* argon at the coincidence-lattice interface between the (001) faces of Mo and TiN, most energetically favourable site, 1 impurity atom per 0.79 nm², cell matching 8:9, misorientation 45°, strain on TiN -0.7%/-0.7%: r2SCAN meta-GGA (remark: an idealized interface, with no sites tried inside the TiN) shortest Ar-Ti distance from the solute 2.41 Å, shortest Ar-Mo distance from the solute 2.91 Å, shortest Ar-N distance from the solute 2.91 Å, Bader charge of the Ar solute -0.18 e, Voronoi volume of the Ar solute 19.4 Å³